Crystal, Space group, System, Theory, Remark, Result
Fe2Pt4Ni3, C2/m, "(100) face, 7.8 Å thick film", r2SCAN, -, net magnetic moment 1.19 μB/atom
Pb4STe2Se, C2/m, -, HSE12, doubtful: it includes the strain energy of another functional's geometry, energy of mixing from Pb4SSe3 and Pb4STe3 in the R-3m structure 4.589 meV/atom
Ba3Pd7Ag2, C2/m, "Zn dopant on an Ag site, substitution level 1/6", r2SCAN, -, density of states within about 0.4 eV of the Fermi level 0.263 states/eV per atom
Ta5WTiC7, R3m, -, SCAN+rVV10, -, density of states within about 0.4 eV of the Fermi level 0.316 states/eV per atom
LaScPt2Ge2, P-3m1, "(10-10) face, 15.1 Å thick film", PBEsol, -, mean distance to the nearest neighbour 2.655 Å; distance between the film's outermost nuclei 13.94 Å; shortest distance between two atoms 2.439 Å
tusionite (MnB2SnO6), -, "neutral Sn vacancy, supercell size: 40 atoms", r2SCAN, -, mean outward shift of the defect site's first shell of neighbours 0.393 Å; largest shift of a host atom 0.467 Å
MnPtAl, P63/mmc, "(11-20) face, 4.3 Å thick film", PBEsol, -, work function 4.79 eV
Ag5Cu, Amm2, -, PBEsol, -, formation energy 0.06 eV/atom